A Ga atom (with a share of the trapped electrons; neighbours O at 1.86, 1.87 and 1.91 Å; nearest metal In at 2.64 Å; 2.85 Å from the defect) at interstitial H (charge -1; as a hydroxyl; nearest metals Zn at 2.7 Å, In at 2.8 Å, Ga at 2.8 Å, In at 3.0 Å and Zn at 3.1 Å) in low-density a-InGaZnO$_{4}$ model with ρ = 5.24 g·cm⁻³ was studied in r2SCAN ΔSCF (remark: not checked against measurements; a learned potential made the glass; metals trap two of the electrons, and in HSE06 such forms are almost never as stable as charge +1; includes a lasting rearrangement of the glass; without the cell's charged background, about 0.2 eV higher per unit of positive charge), where its Ga 2p core-level shift (CLS) from the mean Ga binding energy in the pristine film equals -0.58 eV.
A Ga atom (bonded to 3 O at 1.86 to 1.90 Å and 1 N at 1.96 Å; bonded to the added N; 0.3 Å into the amorphous InGaZn4O7 from the interface) at an O vacancy with added NH (charge +4; 0.4 Å into the amorphous InGaZn4O7 from the interface) in a stack of amorphous InGaZn$_{4}$O$_{7}$ capped with amorphous HfO$_{2}$ was studied in r2SCAN ΔSCF on HSE06 geometries (remark: atoms' shifts narrowly missed their lab check; one small model of the interface; includes a wider rearrangement of the stack; atoms move off their sites; the passivant doesn't stay bonded at the defect), where its Ga 2p core-level shift relative to the same atom in the defect-free structure equals 0.60 eV.
Within r2SCAN ΔSCF, a Ga atom (with a share of the trapped electrons; neighbours O at 1.91, 1.95 and 2.01 Å; nearest metal Ga at 2.45 Å; 1.63 Å from the defect) at an O vacancy holding one H (charge -1; as H on metal; the missing O was bonded to 3 Ga; nearest metals Ga at 1.1 Å, Ga at 1.6 Å, Ga at 2.5 Å, Ga at 3.1 Å and Ga at 3.4 Å) in amorphous-phase Ga$_{2}$O$_{3}$ (remark: not checked against measurements; a learned potential made the glass; metals trap two of the electrons, and in HSE06 such forms are almost never as stable as charge +1; without the cell's charged background, about 0.2 eV higher per unit of positive charge) is found to have a Ga 2p core-level shift (CLS) from the mean Ga binding energy in the pristine film of -0.02 eV.
Within r2SCAN ΔSCF, a Ga atom (with a share of the trapped electrons; neighbours O at 1.88, 1.89 and 1.99 Å; nearest metal In at 2.80 Å; 1.66 Å from the defect) at an O vacancy (charge 0; the missing O was bonded to 2 In, 1 Ga and 1 Zn; nearest metals Ga at 1.7 Å, In at 2.0 Å, In at 2.2 Å, Zn at 2.2 Å and Zn at 3.1 Å) in amorphous In-Ga-Zn oxide (In:Ga:Zn = 2:1:1) (remark: not checked against measurements; a learned potential made the glass; it may ionize in a larger cell) is found to have a Ga 2p core-level shift (CLS) from the mean Ga binding energy in the pristine film of -0.33 eV.
Within r2SCAN ΔSCF, a Ga atom (neighbours O at 1.81, 1.88 and 1.88 Å; H at 1.56 Å; nearest metal Zn at 2.71 Å; 1.56 Å from the defect) at interstitial H (charge -1; as H on metal; nearest metals Ga at 1.6 Å, Zn at 1.9 Å, Zn at 2.3 Å, In at 3.0 Å and Zn at 3.2 Å) in non-crystalline In–Ga–Zn oxide with [In]:[Ga]:[Zn] = 1:1:2 (remark: not checked against measurements; a learned potential made the glass; usually not the lowest form at this charge; includes a lasting rearrangement of the glass; without the cell's charged background, about 0.2 eV higher per unit of positive charge) is found to have a Ga 2p core-level shift (CLS) from the mean Ga binding energy in the pristine film of 0.22 eV.
A Ga atom (bonded to 4 O at 1.82 to 1.87 Å; 2.3 Å from the defect's centre; 3.5 Å into the amorphous InGaZnO4 from the interface) at interstitial H (charge +1; 5.0 Å into the amorphous InGaZnO4 from the interface) in a stack of amorphous SiO2 on amorphous InGaZnO4 (model 2) was studied in HSE06 ΔSCF (remark: atoms' shifts narrowly missed their lab check; one small model of the interface; includes a wider rearrangement of the stack), where its Ga 2p core-level shift relative to the same atom in the defect-free structure equals 0.49 eV.
Within LAK ΔSCF on r2SCAN geometries, a Ga atom (neighbours O at 1.87, 1.92, 1.94, 1.95 and 2.02 Å; nearest metal Zn at 2.99 Å; 2.47 Å from the defect) at interstitial H (charge +1; as a hydroxyl; nearest metals Ga at 2.5 Å, Zn at 2.5 Å, Zn at 2.6 Å, Zn at 2.7 Å and In at 2.8 Å) in non-crystalline In–Ga–Zn oxide with [In]:[Ga]:[Zn] = 1:1:4 (remark: not checked against measurements; a learned potential made the glass; without the cell's charged background, about 0.2 eV higher per unit of positive charge) is found to have a Ga 2p core-level shift (CLS) from the mean Ga binding energy in the pristine film of 0.24 eV.
A Ga atom (with a share of the trapped electrons; neighbours O at 1.84, 1.86 and 1.91 Å; nearest metal Ga at 2.59 Å; 1.44 Å from the defect) at an O vacancy (charge 0; the missing O was bonded to 2 Ga and 1 Zn; nearest metals Ga at 1.4 Å, Ga at 1.6 Å, Zn at 1.7 Å, Zn at 3.3 Å and Zn at 3.4 Å) in a-GaZnO (Ga:Zn = 1:5) was studied in HSE06 ΔSCF on r2SCAN geometries (remark: not checked against measurements; a learned potential made the glass), where its Ga 2p core-level shift (CLS) from the mean Ga binding energy in the pristine film equals 0.08 eV.
A Ga atom (bonded to 3 N at 1.87 to 1.90 Å; 2.2 Å from the defect's centre; 1.3 Å into the Al0.25Ga0.75N from the interface at the Ga face (0001) of Al0.25Ga0.75N) at an O vacancy (charge +2; 0.8 Å into the amorphous Al2O3 from the interface at the Ga face (0001) of Al0.25Ga0.75N) in a stack of Al2O3 on Al0.25Ga0.75N(0001) was studied in HSE06 ΔSCF (remark: atoms' shifts narrowly missed their lab check; one small model of the interface; the glass has partly ordered), where its Ga 2p binding energy shift referenced to the average in the interior of defect-free Al$_{0.25}$Ga$_{0.75}$N equals 1.64 eV.
A Ga atom (bonded to 1 H at 1.55 Å, 1 O at 1.87 Å and 2 As at 2.43 to 2.44 Å; 0.6 Å into the GaAs from the interface) in a stack of Ga-terminated GaAs(001)/HfO$_{2}$ heterostructure was studied in r2SCAN ΔSCF on HSE06 geometries (remark: atoms' shifts narrowly missed their lab check; one small model of the interface), where its Ga 2p XPS peak shift toward higher binding energy from the average position inside the GaAs equals -0.22 eV.
A Ga atom (bonded to 1 H at 1.65 Å and 3 O at 1.79 to 1.89 Å; bonded to the added H; 0.6 Å into the amorphous InGa3Zn2O8 from the interface) at an O vacancy with added 2 H (charge +2; 0.9 Å into the amorphous InGa3Zn2O8 from the interface) in a stack of amorphous InGa$_{3}$Zn$_{2}$O$_{8}$ capped with amorphous Al$_{2}$O$_{3}$ was studied in PBEsol ΔSCF on HSE06 geometries (remark: atoms' shifts narrowly missed their lab check; one small model of the interface; includes a wider rearrangement of the stack), where its Ga 2p core-level shift relative to the same atom in the defect-free structure equals 0.51 eV, its Ga 2p chemical shift due to initial-state effects, relative to the same atom in the defect-free system equals 0.73 eV and its core-hole screening contribution to the Ga 2p shift with respect to the same atom in the absence of the defect equals -0.22 eV.
Within LAK ΔSCF on r2SCAN geometries, a Ga atom (neighbours O at 1.84, 1.91, 2.07 and 2.15 Å; H at 1.68 Å; nearest metal Zn at 2.94 Å; 1.68 Å from the defect) at an O vacancy holding one H (charge -1; as H on metal; the missing O was bonded to 1 In, 1 Ga and 1 Zn; nearest metals Ga at 1.9 Å, Zn at 1.9 Å, In at 2.2 Å, In at 3.5 Å and Ga at 3.5 Å) in non-crystalline In–Ga–Zn oxide with [In]:[Ga]:[Zn] = 2:1:2 (remark: not checked against measurements; a learned potential made the glass; it may ionize in a larger cell; metals trap two of the electrons, and in HSE06 such forms are almost never as stable as charge +1; without the cell's charged background, about 0.2 eV higher per unit of positive charge) is found to have a Ga 2p core-level shift (CLS) from the mean Ga binding energy in the pristine film of 0.26 eV.